At the effective-mass theory with HSE06 parameters and dopant level, in ionisation statistics level, −0.025%-strained Si with [Sb] = 7 × 10¹⁴ cm⁻³ shows a freeze-out temperature of 57.9 K.
According to effective-mass theory with HSE06 parameters and dopant level, in ionisation statistics, +0.42%-strained Si with Ga concentration 3.5×10¹³ cm⁻³ has a freeze-out temperature of 57.5 K.
At the effective-mass theory with HSE06 parameters and dopant level, in ionisation statistics level, Cd-doped GaP (1×10¹⁷ cm⁻³) under +0.45% strain shows a freeze-out temperature of 202 K.